{"compound": "w-AlN", "system": "vanadium on the aluminum site, charge -1, spin 3/2, about C1 symmetry, nucleus: Al with 4 N at 1.85 to 1.91 Å, 3.03 Å from the atom with the most spin, mean of 2 alike", "method": "PBEsol on HSE06 geometries", "²⁷Al CQ [MHz]": -1.72, "Voronoi spin population of the atom [electrons]": 0.008}
{"compound": "corundum (Al2O3)", "system": "complex formed by lanthanum on the aluminum site and magnesium on the aluminum site, charge 0, spin 1/2, about C1 symmetry, nucleus: Al with 6 O at 1.79 to 2.00 Å, 1.97 Å from the atom with the most spin", "method": "DD-PBE0 on HSE06 geometries", "²⁷Al CQ [MHz]": 4.42, "Voronoi spin population of the atom [electrons]": -0.008}